At the r2SCAN+rVV10//rev-vdW-DF2 level, the reaction Rh(cod)(Cp)* + O* → Rh(cyclo[CCHCHCHCH])(cod)* + OH* on Rh(211) precovered with 7.9 O per nm² (1.78 nm² cell, cod: 1,5-cyclooctadiene) (remark: the same calculation in rev-vdW-DF2 missed its lab check on clean surfaces' barriers; the surface itself rearranges; the layer rearranges into a higher form than its reference, and a lower one may exist; an adsorbate's ring lies on the surface, and has nearly left its metal; the slab's lower magnetic state isn't used) shows an activation barrier from the separately adsorbed reactants of 1.13 eV.
According to rev-vdW-DF2, NH* + O* → OH* + N* on Ir(100) (remark: this method missed its lab check) has an activation barrier from the separately adsorbed reactants of 0.46 eV.
At the RPBE//rev-vdW-DF2 level, the reaction MoF2* + H* → MoF* + HF* on Mo/Si-terminated tetragonal MoSi2(110) (remark: the saddle is only one stage's, and another may be higher; DFT didn't follow the whole path) shows an activation barrier from the separately adsorbed reactants of 0.96 eV.
According to r2SCAN+rVV10//rev-vdW-DF2, the reaction Mo(CH2CHCH2)Cp(CO)2* + O* → Mo(CH2CHCH)Cp(CO)2* + OH* on Mo(110) precovered with 4.6 O per nm² (A = 1.75 nm²) (remark: the same calculation in rev-vdW-DF2 missed its lab check on clean surfaces' barriers) has an activation barrier from the separately adsorbed reactants of 1.63 eV.
According to r2SCAN+rVV10//rev-vdW-DF2, the Langmuir–Hinshelwood step RuOF4* + Zn* → RuOF3* + ZnF* on the (0001) surface of Ru precovered with 15.7 Zn per nm² (A = 1.02 nm²) (remark: the same calculation in rev-vdW-DF2 missed its lab check on clean surfaces' barriers; an adsorbed state may be short-lived; the path may rise further; the barrier may be too low, as DFT didn't follow the whole path; a lower minimum lies just before the saddle; only an estimate, as no saddle converged; the top lies below the separated reactants or products) has an activation barrier from the separately adsorbed reactants of -0.16 eV.